Simulation summary

[r2SCAN shifted to the HSE06 gap] monoclinic Na2MnRh2Se6 (C2/m): calculated absorption edge offset above Eg = 0.09 eV, direct optical absorption onset E_onset at 10 μm⁻¹ = 1.06 eV, direct absorption coefficient at 589 nm = 33 per μm, maximum theoretical PV efficiency for a 0.5-micrometer-thick absorber (direct absorption only) = 23.2 %
[r2SCAN+U+rVV10 shifted to the HSE06 gap] Cs2MnAuCl6 (I4/mmm): calculated absorption edge offset above Eg = 0.15 eV, direct optical absorption onset E_onset at 10 μm⁻¹ = 1.59 eV, direct absorption coefficient at 589 nm = 26 per μm, maximum theoretical PV efficiency for a 0.5-micrometer-thick absorber (direct absorption only) = 28.0 %